Calculated properties

With PBEsol on HSE06 geometries, we obtain for a K_Al center in wurtzite AlN (space group #186) (charge -1, spin 1/2, about Cs symmetry, nucleus: Al with 4 N at 1.87 to 1.90 Å, 4.48 Å from the atom with the most spin, mean of 2 alike) (remark: the sign means little, as η is near 1) a ²⁷Al nuclear quadrupole coupling constant (NQCC) of -2.47 MHz.
With r²SCAN on HSE06 geometries, we obtain for the Ca_Al–v_O complex in sapphire (Al2O3) (charge +2, spin 1/2, about C1 symmetry, nucleus: Al with 6 O at 1.85 to 1.95 Å, 1.94 Å from the atom with the most spin) a ²⁷Al nuclear quadrupole coupling constant (NQCC) of 4.42 MHz and an integrated spin magnetization in the atom's Voronoi volume of -0.006 electrons.